Calculated properties

Q: What does r2SCAN give for Na at the W position (Na_W) in tungsten disilicide (space group I4/mmm) (remark: not checked against measurements; may not be converged with the cell's size)?
A: The solution energy of Na relative to bulk Na and bulk W is 4.34 eV.

Task: estimate the PBEsol on r2SCAN geometries result for a single interstitial Pt atom in a-Ti₄₂C₁₇N₄₁ (starting positions at the largest voids, after relaxation, mean over sites) (remark: not checked against measurements; a learned potential made the glass; the glass settled further at some sites).
Answer: incorporation energy with respect to bulk Pt 0.17 eV

Q: What does r2SCAN give for Ga dissolved interstitially in low-k organosilicate glass (SiCOH) with two CH3 groups for every three Si (q = +2, EF = Eg/2 above the VBM, average of the lowest-energy sites of all cells) (remark: not checked against measurements; the glass is a bond-switching model)?
A: The incorporation energy with respect to bulk Ga is 4.87 eV and the solution energy relative to an isolated Ga atom is 2.03 eV.

Task: estimate the optB86b-vdW on r2SCAN geometries result for Cu at the Ta position (Cu_Ta) in tantalum carbide (space group Fm3̄m) (Δμi ≤ 0 and vacancy E_f ≥ 0 as the only bounds on the rich limits, no limits from other compounds) (remark: not checked against measurements).
Answer: defect formation energy of dissolved Cu, Ta-rich chemical potentials, bulk Cu reference 3.32 eV and defect formation energy of dissolved Cu, C-rich chemical potentials, bulk Cu reference 2.73 eV

Task: estimate the PBEsol on r2SCAN geometries result for Ta at the Ti position (Ta_Ti) in titanium trialuminide (space group I4/mmm) (Δμi ≤ 0 and vacancy E_f ≥ 0 as the only bounds on the rich limits, no limits from other compounds) (remark: not checked against measurements).
Answer: defect formation energy of dissolved Ta, Ti-rich chemical potentials, bulk Ta reference 0.25 eV and defect formation energy of dissolved Ta, Al-rich chemical potentials, bulk Ta reference -1.37 eV

Q: What does PBEsol on rescaled r2SCAN geometries give for Cl trapped at a vacancy of Ta in TaN (space group P-62m) (the lowest of the inequivalent Ta sites, Cl next to 1 Ta and 6 N, including the vacancy's formation, Cl taken from HCl with release of H2, removed Ta referred to the pure element) (remark: not checked against measurements)?
A: The E_sol (no ZPE) is 6.72 eV and the heat of solution with the ZPE correction calculated in r2SCAN is 6.73 eV.

Task: estimate the rev-vdW-DF2 on r2SCAN+rVV10 geometries result for one Ar atom in BSG (Si₃₀B₈O₇₂, B:Si = 4:15) (lowest-energy site in one cell, centered 3.3 Å from the nearest atom of the pristine glass, shortest contact Ar–B 3.33 Å) (remark: not checked against measurements; the glass is a bond-switching model).
Answer: energy of solution from the gas phase (negative if energetically favourable) -0.25 eV

Q: What does r2SCAN+rVV10 on rescaled r2SCAN geometries give for Cl trapped at a vacancy of Ir in IrAl intermetallic (space group Pm3̄m) (Cl coordinated by 8 Al and 1 Ir, vacancy formation energy included, Cl from HCl releasing H₂, removed Ir referenced to elemental Ir) (remark: not checked against measurements; the real crystal is probably full of vacancies, unlike this ideal one)?
A: The E_sol (no ZPE) is 5.37 eV and the heat of solution with the ZPE correction calculated in r2SCAN is 5.36 eV.

Task: estimate the r2SCAN on r2SCAN+rVV10 geometries result for one CO molecule in non-crystalline SiO₂ with 1 mol of OH per 6 mol of Si (simulation cell Si₃₆O₇₅H₆) (lowest-energy site in one cell, centered 3.17 Å from the nearest atom of the pristine glass, shortest contact C–O 3.15 Å) (remark: not checked against measurements; the glass is a bond-switching model).
Answer: energy of solution from the gas phase (negative if energetically favourable) -0.11 eV

Q: What does r2SCAN+rVV10 give for one H2O molecule in a-SiCN:H with 39 at.% H (modeled as Si₃₆N₂₂C₂₈H₅₄) (lowest-energy site in one cell, centered 2.17 Å from the nearest atom of the pristine glass, shortest contact H–N 1.88 Å) (remark: not checked against measurements; the glass is a bond-switching model; for the intact gas, which may also react with the glass)?
A: The energy of solution from the gas phase (negative if energetically favourable) is -0.74 eV and the zero-point correction to the dissolution energy is 0.08 eV.

Task: estimate the r2SCAN result for an extra Sb atom in organosilicate glass (SiCOH) with one methyl group to each Si (charge 0, mean over cells' lowest sites) (remark: not checked against measurements; the glass is a bond-switching model).
Answer: incorporation energy with respect to bulk Sb 2.11 eV and solution energy relative to an isolated Sb atom -0.43 eV

Q: What does r2SCAN+rVV10 on r2SCAN geometries give for an extra Mo atom in fluorosilicate glass (SiOF) with 7% F (charge 0, mean over cells' lowest sites) (remark: not checked against measurements; the glass is a bond-switching model; the glass settled further in some cells)?
A: The incorporation energy with respect to bulk Mo is 4.78 eV and the solution energy relative to an isolated Mo atom is -1.21 eV.

Q: What does r2SCAN+rVV10 on r2SCAN geometries give for a single interstitial Ru atom in a-Hf₂Si₂O₅N₂ (q = +1, EF = Eg/2 above the VBM, average of the lowest-energy sites of all cells) (remark: not checked against measurements; a learned potential made the glass)?
A: The incorporation energy with respect to bulk Ru is 2.63 eV and the solution energy relative to an isolated Ru atom is -4.04 eV.

Q: What does rev-vdW-DF2 on r2SCAN+rVV10 geometries give for one N2 molecule in hydrogenated amorphous silicon, with 10% H (modelled as H12Si108) (at one cell's lowest site, centred 2.61 Å from the nearest atom of the undisturbed glass, closest contact N to H 2.57 Å) (remark: not checked against measurements; a learned potential made the glass; for the intact gas, which may also react with the glass)?
A: The energy of solution from the gas phase (negative if energetically favourable) is -0.27 eV.

Q: What does RPBE on rescaled r2SCAN geometries give for B trapped at a vacancy of Al in ruthenium aluminide (space group Pm3̄m) (B coordinated by 8 Ru and 6 Al, vacancy formation energy included, B referenced to α-rhombohedral boron and removed Al to elemental Al) (remark: not checked against measurements)?
A: The E_sol (no ZPE) is 2.05 eV.

Q: What does rev-vdW-DF2 on r2SCAN+rVV10 geometries give for one NO molecule in hydrogenated amorphous silicon nitride (SiN:H) with 20% H (modelled as Si44N62H26) (at one cell's lowest site, centred 1.69 Å from the nearest atom of the undisturbed glass, closest contact N to N 2.11 Å) (remark: not checked against measurements; the glass is a bond-switching model; the search can miss sites where the gas takes an electron or reacts)?
A: The energy of solution from the gas phase (negative if energetically favourable) is 0.13 eV.